Calculated properties

Sc3NiPd2Al3 (P-62m) by DFT (r2SCAN) → shortest Ni–Al bond length 2.46 Å, shortest Pd–Al bond length 2.72 Å, shortest Sc–Pd bond length 2.78 Å
Y4C2Se (R-3m) by r²SCAN+rVV10 → shortest Y–C bond length 2.48 Å, shortest Y–Se bond length 2.88 Å
monoclinic C6H8BrN3O2 (#14) by r²SCAN+rVV10 → shortest C–H bond length 1.08 Å, shortest O–N bond length 1.24 Å, shortest C–N bond length 1.34 Å, shortest C–Br bond length 1.97 Å
tetragonal CaScAl2 (#123) by DFT (r2SCAN) → shortest Sc–Al bond length 2.93 Å, shortest Ca–Al bond length 3.21 Å
tetragonal Ba3Zr2S7 (#139) by r²SCAN+rVV10 → shortest Zr–S bond length 2.50 Å, shortest Ba–S bond length 3.09 Å
orthorhombic SrScBi3 (#57) by r²SCAN+rVV10 → shortest Sc–Bi bond length 3.01 Å, NN Bi–Bi separation 3.16 Å, shortest Sr–Bi bond length 3.35 Å
tetragonal Y2Cu4Ga3Si (#115) by DFT (r2SCAN) → shortest Cu–Ga bond length 2.39 Å, shortest Cu–Si bond length 2.41 Å, shortest Y–Ga bond length 3.10 Å
orthorhombic La2Ni4Ga5 (#69) by DFT (r2SCAN) → shortest Ni–Ga bond length 2.42 Å, shortest La–Ni bond length 3.03 Å
trigonal KBiMnCl6 (#163) by r²SCAN+U+rVV10 → shortest Mn–Cl bond length 2.55 Å, shortest Bi–Cl bond length 2.72 Å, shortest K–Cl bond length 3.09 Å
cubic ordered Sr0.5Ca0.5Mg (#225) by DFT (r2SCAN) → shortest Ca–Mg bond length 3.54 Å, shortest Sr–Mg bond length 3.54 Å
hexagonal HoAuIn (#189) by DFT (r2SCAN) → shortest Au–In bond length 2.81 Å, shortest Ho–Au bond length 3.05 Å
orthorhombic vanadium(IV) fluoride (VF4) (#55) by r²SCAN+U+rVV10 → shortest V–F bond length 1.73 Å
K3CeBi2Se6 (C2/m) by r²SCAN+rVV10 → shortest Bi–Se bond length 2.96 Å, shortest Ce–Se bond length 2.99 Å, shortest K–Se bond length 3.27 Å
monoclinic Cs3Dy2YS6 (#12) by r²SCAN+rVV10 → shortest Dy–S bond length 2.76 Å, shortest Y–S bond length 2.77 Å, shortest Cs–S bond length 3.45 Å
monoclinic Sr8RhPt2 (#12) by DFT (r2SCAN) → shortest Sr–Rh bond length 2.90 Å, shortest Sr–Pt bond length 3.06 Å
tetragonal La6RhZn (#139) by DFT (r2SCAN) → shortest La–Rh bond length 3.17 Å, shortest La–Zn bond length 3.17 Å, NN La–La separation 3.53 Å
orthorhombic La2WO6 (#19) by DFT (r2SCAN) → shortest W–O bond length 1.86 Å, shortest La–O bond length 2.36 Å
SrNi3As2 (C2/m) by DFT (r2SCAN) → shortest Ni–As bond length 2.29 Å, shortest Sr–As bond length 3.15 Å
monoclinic LiMn(CO3)(SO4) (#4) by r²SCAN+U → shortest C–O bond length 1.22 Å, shortest S–O bond length 1.45 Å, shortest Li–O bond length 1.90 Å, shortest Mn–O bond length 1.94 Å
orthorhombic NbPtSi (#62) by DFT (r2SCAN) → shortest Pt–Si bond length 2.40 Å, shortest Nb–Si bond length 2.66 Å
monoclinic RbPbSbO4 (#11) by DFT (r2SCAN) → shortest Sb–O bond length 1.86 Å, shortest Pb–O bond length 2.25 Å, shortest Rb–O bond length 2.75 Å
tetragonal Rb3Hg2F7 (#139) by DFT (r2SCAN) → shortest Hg–F bond length 2.24 Å, shortest Rb–F bond length 2.70 Å
monoclinic Na2TlRuCl8 (#10) by r²SCAN+rVV10 → shortest Ru–Cl bond length 2.34 Å, shortest Tl–Cl bond length 2.54 Å, shortest Na–Cl bond length 2.68 Å
C5H8N2O5 (P-1) by r²SCAN+rVV10 → shortest H–O bond length 1.00 Å, shortest H–N bond length 1.01 Å, shortest C–H bond length 1.09 Å, shortest C–O bond length 1.22 Å